DFT results

Compound; Symmetry; Functional; Result
cubic Co23B6; Fm-3m; PBEsol; "density of states within about 0.4 eV of the Fermi level 1.090 states/eV per atom; spin polarisation near the Fermi level -52.79 %; largest spin moment on one atom 1.898 μB"
tetragonal WTaGeSi3; P4mm; PBEsol; density of states within about 0.4 eV of the Fermi level 0.235 states/eV per atom
triclinic SnPb3Ge4Si4; P1; vdW-DF-C09; "density of states within about 0.4 eV of the Fermi level 0.270 states/eV per atom; energy of mixing from SnGeSi and PbGeSi in the Ima2 structure 10.52 meV/atom"
rhombohedral NaLi6Sc; R-3m; optB86b-vdW; density of states within about 0.4 eV of the Fermi level 0.832 states/eV per atom